Calculated properties

amorphous SiO₂ surface with an OH density of 4.1 nm⁻², reaction O-H* + Si(nPr)Cl3 → O-Si(nPr)Cl2* + HCl (first ligand exchange), lateral cell area of 1.45 nm² by r2SCAN+rVV10 (remark: one patch of a glass that a learned potential made) => Si-O bond length of the newly formed bond in the product 1.65 Å, H-O bond length of the newly formed bond in the product 0.97 Å